Calculated properties

The reaction O-In(acac)2* + H2O → O-In(OH)(acac)* + Hacac (co-reactant's ligand exchange; following O-H* + In(acac)3 → O-In(acac)2* + Hacac; the grafted In is bonded to one O and one OH of the surface) on α-cristobalite SiO$_{2}$(101) with a single-silanol density of 4.9 nm⁻² (lateral cell size 1.63 nm²) was studied in HSE06-D3(BJ)//r²SCAN+rVV10 (remark: r2SCAN+rVV10 missed its lab check on barriers; a higher saddle may lie on the way; a lower path may exist), where its activation barrier (from the adsorbed state) equals 1.04 eV, its transition-state energy (relative to the separated reactants) equals 0.18 eV and its reverse barrier (from the adsorbed products) equals 0.04 eV.